Calculations on an Al-for-Si substitution in zinc blende Ge0.5Si0.5 (ordered model, charge -1) with r2SCAN meta-GGA yield a distance from Al to Ge (the 4 nearest Ge) of 2.44 Å and a stretching force constant between Al and Ge (the 4 nearest Ge) of 7.3 eV/Å².